Computed values

- gaseous AlMe2(iPr), name: isopropyldimethylaluminium: CCSD(T)//ωB97X-D3(BJ) ionisation energy (vertical) 8.96 eV, adiabatic ionization energy 8.03 eV
- amorphous InGaZnO4 with a low mass density of 5.24 g cm⁻³, H atom (neighbours Zn at 1.64 Å (which has 3 O), Zn at 1.78 Å (4 O); nearest O at 2.50 and 2.72 Å) at an O vacancy holding one H (charge 0; as H on metal; the missing O was bonded to 1 Ga and 2 Zn; nearest metals Ga at 1.8 Å, Zn at 1.9 Å, Zn at 2.1 Å, Zn at 2.8 Å and Zn at 3.8 Å): r²SCAN (remark: a learned potential made the glass; it may ionize in a larger cell; this form is never the stable one in HSE06) s-projected atomic spin population (PAW sphere) 0.026 electrons
- aqueous oxidation of the Si-B bond of SiH2(OH)-BH3⁻ (a cluster model of boron-doped silicon) by H2O2, oxidation by a one-step mechanism, 1 mol dm⁻³ etchant, 3 explicit water molecules added: ωB97M-V/C-PCM//B3LYP-D4 (remark: this method missed its lab check; the change with temperature is unreliable; B3LYP-D4 and ωB97M-V disagree, so the saddle may be misplaced; probably too high, as this functional overestimates saddles with a long O-O bond) log₁₀(k_TST/s⁻¹) per bond (80 °C, [etchant] = 1 M) -8.7
- amorphous mixed oxide of indium, gallium and zinc in the atomic proportions 1:2:1, O atom (bonded to 2 In and 1 Ga; to 2 In and 2 Ga without the defect; 2.52 Å from the defect) at interstitial H (charge -1; as a hydroxyl; nearest metals Ga at 2.4 Å, In at 2.5 Å, Ga at 2.8 Å, Ga at 2.9 Å and In at 3.0 Å): r²SCAN (remark: not checked against measurements; a learned potential made the glass; it may ionize in a larger cell; metals trap two of the electrons, and in HSE06 such forms are almost never as stable as charge +1; includes a lasting rearrangement of the glass; without the cell's charged background, about 0.2 eV higher per unit of positive charge; with the core hole its sign may differ) initial-state O 1s core-level shift (CLS) from the mean O binding energy in the defect-free film -0.66 eV, change in the atom's initial-state O 1s binding energy on introducing the defect -0.53 eV